AuRbH4 (C2/c) | r²SCAN | shear modulus: 5.1 GPa | Young's modulus E: 13.2 GPa | Poisson ratio: 0.31 | D_calc: 4.60 g cm⁻³ | bulk modulus of elasticity: 10.9 GPa | elastic anisotropy index Aᵁ: 2.2
CaBi2O5 (Pbca) | r²SCAN | shear modulus: 40.2 GPa | Young's modulus E: 104 GPa | Poisson ratio: 0.29 | D_calc: 7.27 g cm⁻³ | bulk modulus of elasticity: 80.4 GPa | elastic anisotropy index Aᵁ: 0.37
ZrCu4Se4 (I-42m) | r²SCAN | shear modulus: 31.2 GPa | Young's modulus E: 81.0 GPa | Poisson ratio: 0.30 | D_calc: 5.86 g cm⁻³ | bulk modulus of elasticity: 66.6 GPa | elastic anisotropy index Aᵁ: 0.15
Au6Pd2Zr (C2/m) | r²SCAN | shear modulus: 39.2 GPa | Young's modulus E: 109 GPa | Poisson ratio: 0.38 | D_calc: 15.9 g cm⁻³ | bulk modulus of elasticity: 157 GPa | elastic anisotropy index Aᵁ: 0.47
Sr7H12Br2 (P-6) | r²SCAN | shear modulus: 28.1 GPa | Young's modulus E: 68.0 GPa | Poisson ratio: 0.21 | D_calc: 3.73 g cm⁻³ | bulk modulus of elasticity: 39.0 GPa | elastic anisotropy index Aᵁ: 0.03
SnNi5P (P4/mmm) | r²SCAN | shear modulus: 67.8 GPa | Young's modulus E: 182 GPa | Poisson ratio: 0.34 | D_calc: 8.66 g cm⁻³ | bulk modulus of elasticity: 194 GPa | elastic anisotropy index Aᵁ: 0.04
Pt2PdRu (P4/mmm) | r²SCAN | shear modulus: 103 GPa | Young's modulus E: 274 GPa | Poisson ratio: 0.32 | D_calc: 16.9 g cm⁻³ | bulk modulus of elasticity: 258 GPa | elastic anisotropy index Aᵁ: 0.17
Ga5ZnCo2 (P42/m) | r²SCAN | shear modulus: 71.6 GPa | Young's modulus E: 177 GPa | Poisson ratio: 0.24 | D_calc: 7.26 g cm⁻³ | bulk modulus of elasticity: 112 GPa | elastic anisotropy index Aᵁ: 0.40
CrFeLaCaO6 (Pc) | r2SCAN+U | shear modulus: 92.8 GPa | Young's modulus E: 239 GPa | Poisson ratio: 0.29 | D_calc: 5.59 g cm⁻³ | bulk modulus of elasticity: 185 GPa | elastic anisotropy index Aᵁ: 0.04
RuCuAgO4 (Imma) | r²SCAN | shear modulus: 29.0 GPa | Young's modulus E: 81.0 GPa | Poisson ratio: 0.40 | D_calc: 6.60 g cm⁻³ | bulk modulus of elasticity: 127 GPa | elastic anisotropy index Aᵁ: 3.3
Ga5Cu2Ti5 (C2/m) | r²SCAN | shear modulus: 73.6 GPa | Young's modulus E: 185 GPa | Poisson ratio: 0.25 | D_calc: 6.51 g cm⁻³ | bulk modulus of elasticity: 124 GPa | elastic anisotropy index Aᵁ: 0.42
N4H14S2O8 (P-1) | r2SCAN+rVV10 | shear modulus: 12.6 GPa | Young's modulus E: 32.8 GPa | Poisson ratio: 0.31 | D_calc: 1.98 g cm⁻³ | bulk modulus of elasticity: 25.8 GPa | elastic anisotropy index Aᵁ: 2.7
AuAgBaGeS4 (C2) | r2SCAN+rVV10 | shear modulus: 15.4 GPa | Young's modulus E: 41.1 GPa | Poisson ratio: 0.34 | D_calc: 5.56 g cm⁻³ | bulk modulus of elasticity: 38.2 GPa | elastic anisotropy index Aᵁ: 1.2
Al6Cu6Zr (Immm) | r²SCAN | shear modulus: 87.1 GPa | Young's modulus E: 215 GPa | Poisson ratio: 0.24 | D_calc: 5.86 g cm⁻³ | bulk modulus of elasticity: 136 GPa | elastic anisotropy index Aᵁ: 0.14
tellurium trioxide (P6322) | r²SCAN | shear modulus: 118 GPa | Young's modulus E: 284 GPa | Poisson ratio: 0.21 | D_calc: 6.65 g cm⁻³ | bulk modulus of elasticity: 159 GPa | elastic anisotropy index Aᵁ: 0.47 [observed: TeO3 (R-3c): density 5.08 g/cm³ (288 to 298 K)]
ZnMn3C (Pm-3m) | r²SCAN | shear modulus: 92.5 GPa | Young's modulus E: 221 GPa | Poisson ratio: 0.19 | D_calc: 6.43 g cm⁻³ | bulk modulus of elasticity: 120 GPa | elastic anisotropy index Aᵁ: 0.09